KCN (space group Cc), at 0.5 GPa | DFT-PBEsol | unit-cell edge length a: 7.266 angstrom | b-axis lattice constant: 4.447 angstrom | c-axis length: 8.506 angstrom | density ρ: 1.666 g/cm³ | average nearest-neighbor distance: 1.716 angstrom; vs experimental value: KCN (Fm-3m) at ambient pressure: density = 1.553 g/cm³